Benchmark for nickelskutterudite (NiAs3)

### Lattice constant a
| source | value | notes |
|---|---|---|
| PBEsol | 8.298 Å | calculated |
| experiment | 8.33 Å | skutterudite, 298 K |
| experiment | 8.28 Å | chloanthite (Ni-skutterudite) |

### Density
| source | value | notes |
|---|---|---|
| PBEsol | 6.591 g/cm³ | calculated |
| r2SCAN+rVV10 | 6.57 g/cm³ | calculated |
| r²SCAN | 6.5 g/cm³ | calculated |
| experiment | 6.43 g/cm³ | skutterudite |
| experiment | 6.4286 g/cm³ | 300 K |